GaAl2Te3 (C2/m), sheet, number of layers: 2 by LDA => ionization potential 4.94 eV
Au3In4Sb2 (P3m1), Zn(Au) (next to 7 In and 1 Sb), 1 out of 12 by PBEsol (remark: doubtful) => substitution energy 0.83 eV
Y5ZrSb6 (C2/m), (010) surface, 12.8 Å film by HSE06 => work function 3.53 eV
VMn2Se3 (Pm) by HISS => computed widest gap near the Fermi level 0.985 eV, computed gap between filled and empty levels 0.985 eV, largest spin moment on one atom 4.278 μB
PbGeI4 (C2/m), Al(Pb), with 25% aluminum by r2SCAN => net spin moment of the cell 1 μB, largest spin moment on one atom 0.446 μB
monoclinic FeAsO4(001) surface, 11.0 Å slab by SevenNet-l3i5 (machine-learned potential) (remark: not the ground state) => surface energy 1.44 J/m²
LaNiGe2 (Cmcm), (001) surface, 8.4 Å film by LDA => density of states within about 0.2 eV of the Fermi level 0.611 states/eV per atom
Zr6PdIn(100) surface (I4/mmm), 4.4 Å slab by r2SCAN => surface energy 1.48 J/m²
VSn2(0001) surface (P6422), 7.3 Å slab by HSEsol => computed band gap 0.00 eV
TaNb2Mo5C8 (Pm) by PBEsol => volume 10.6 Å³ per atom
AuAg5Zn6 (Cmmm), (010) surface, 13.1 Å film by r2SCAN (remark: doubtful: the k-mesh, or the interpolation on it, may be too coarse) => work function 4.53 eV
CaAuIn (Pnma), Pb substituting for In, 25% Pb by mBEEF => density of states within about 0.4 eV of the Fermi level 0.430 states/eV per atom
InNiO3 (Pnma), (001) surface, 10.2 Å film by r2SCAN => work function 6.04 eV
Ca3Mg3In2 (P-62m), neutral V(In), supercell size: 24 atoms, reference: pure elements by LDA (remark: doubtful: it includes the strain energy of another functional's geometry) => defect formation energy 1.63 eV
Fe13In3 (Amm2) by PET-OMat-S (machine-learned potential) => energy of formation 0.15 eV per atom
MgZn3S2Se2 (P3m1), As(S) (site 2 of 4), 1 out of 12 by PBEsol (remark: doubtful: the moment doesn't fit the electron count, so bands are partly filled on this k-mesh) => net spin moment of the cell 0.556 μB, largest spin moment on one atom 0.117 μB
Li4TeSeO8 (P2221) by PBEsol => transverse speed of sound in a polycrystal 3.225 km/s, elastic Debye temperature 490.1 K
In5Ga3Te2Se6 (P3m1), neutral In(Se) (site 5 of 6), 48 atoms per supercell by r²SCAN+D3(BJ) (remark: doubtful: the moment doesn't fit the electron count, so bands are partly filled on this k-mesh) => net spin moment of the cell 0.762 μB, largest spin moment on one atom 0.094 μB
MgSc2Ir(110) surface (P4/mmm), 4.4 Å slab by TM => density of states within about 0.2 eV of the Fermi level 0.978 states/eV per atom
alpha-BaCu2S2(001) surface, 15.3 Å slab by r²SCAN+D4 (remark: doubtful: it includes the strain energy of another functional's geometry) => surface energy 0.83 J/m²
PtNi3Cu2Al4 (P3m1) by rMS-RPBEl => density of states within about 0.4 eV of the Fermi level 0.479 states/eV per atom
SrAl4O7 (C2/c), In(Sr), 1 out of 4 by r²SCAN+rVV10 => computed widest gap near the Fermi level 1.992 eV, computed gap between filled and empty levels 0.454 eV [experiment: SrAl4O7 (C2/c): optical gap = 5.11 eV (powder, doped with 15% Dy3+, combustion synthesis, UV absorption)]
InAl4As4Sb (Cm) by LAK => volume 26.2 Å³ per atom
HfWSi (Pnma), Ni(Si), 1 out of 8 by HSE06 => density of states within about 0.4 eV of the Fermi level 0.257 states/eV per atom
Au2PdSn(100) surface (I-4m2), 4.1 Å slab by HSE12s (remark: doubtful) => density of states within about 0.2 eV of the Fermi level 0.262 states/eV per atom
Ca2NbN3 (C2/c) by PBEsol => bulk modulus 125 GPa
L12 Fe3Pt (Pm-3m), Mg substituting for Pt, 1 in 8 by PBEsol => substitution energy 1.25 eV
Ba2AgGa4Ge3 (C222) by r²SCAN+D3(BJ) => density of states within about 0.4 eV of the Fermi level 0.318 states/eV per atom
LaPdGaAl2, (100) film, about 9 Å thick ({100} on the underlying tetragonal axes), with Tl for the outermost Al by HSE06 => density of states within about 0.2 eV of the Fermi level 0.508 states/eV per atom
La5CS4, (110) film, ~13 Å slab cut parallel to {210} of the cubic parent structure, with Ce occupying the outermost La sites by r2SCAN => net moment 0.11 μB per atom
Ga3Al2P4Sb(010) surface (Cm), 5.9 Å slab by PBEsol => surface energy 0.86 J/m²
Y2SbTe(110) surface (P4/mmm), 18.3 Å slab by HISS+SOC (remark: doubtful) => density of states within about 0.2 eV of the Fermi level 0.294 states/eV per atom